Calculated properties

formula & case & theory & zero-point vibrational energy (ZPVE) [eV] \\
\hline
gaseous SiHF⁺ & doublet, cation of: fluorosilylene & ωB97X-D3(BJ) & 0.231 \\
gaseous SnH3(iPr) & name: trihydrido(isopropyl)tin & ωB97X-D3(BJ) & 3.108 \\
gaseous HfOI⁺ & singlet, cation of: iodooxohafnium & ωB97X-D3(BJ) & 0.090 \\
gaseous AsEt2 & name: diethylarsenic & ωB97X-D3(BJ) & 3.572 \\